First-principles data

| Compound | Symmetry | Case | Functional | Remark | Result |
|---|---|---|---|---|---|
| HoTlS2 | R-3m | (11-20) surface, 4.0 Å film | PBEsol | not the ground state | avg. NN distance r<sub>NN</sub> 2.664 angstrom; distance between the top and bottom atomic planes of the slab 1.997 angstrom; minimum interatomic distance 2.563 angstrom |
| Sr<sub>2</sub>PtH<sub>6</sub> | Cmce | (110)-oriented surface, film 7.7 angstroms in thickness | N12-SX | - | CBM depth below vacuum 1.35 eV |
| In<sub>5</sub>GaP<sub>5</sub>As | Pmm2 | neutral indium vacancy (site 5 of 5), 24-site supercell, all Δμ = 0 relative to the elemental phases | HSE06 | doubtful: it includes the strain energy of another functional's geometry | formation energy E<sub>f</sub> 4.13 eV |
| LaRu2Ge2 | I4/mmm | - | LDA | doubtful: it includes the strain energy of another functional's geometry | formation energy per atom -0.66 eV atom⁻¹ |
| Ga4AlAsSb4 | Cm | (010) surface, 8.5 Å film | PBEsol | - | ionization potential 4.69 eV |
| Zr3SiN | Cmcm | (100) surface, 6.9 Å film | HSE06 | - | near-Fermi-level density of states (DOS, window half-width ≈ 0.2 eV) 0.579 states/eV per atom |
| NbO | Pm-3m | - | PBEsol | - | near-Fermi-level density of states (DOS, window half-width ≈ 0.2 eV) 0.370 states/eV per atom |
| Li<sub>2</sub>CuAgO<sub>4</sub> | Pmm2 | - | SevenNet-l3i5 (machine-learned potential) | - | formation energy per atom -0.81 eV atom⁻¹ |